Calculated properties

crystal & system & theory & remark & transition-state energy relative to the separated reactants [eV] & activation barrier relative to the adsorbed state [eV] & shift of the transition-state energy by the inhibitor, inhibited less uninhibited surface, each at its best site [eV] \\
\hline
clean Ru(0001) & reaction Hf(NMe2)4 → Hf(NMe2)3* + NMe2* (Hf(NMe2)4 = tetrakis(dimethylamido)hafnium) at a full inhibitor layer of diethyl sulfide (bound by Et2S → C2H5S* + C2H5*; 2.5 per nm²), 1.57 nm² cell & r²SCAN+rVV10 & not checked against measurements; an unconfirmed saddle; the inhibitors move aside, over an unknown barrier & 0.62 & 1.51 & 3.81 \\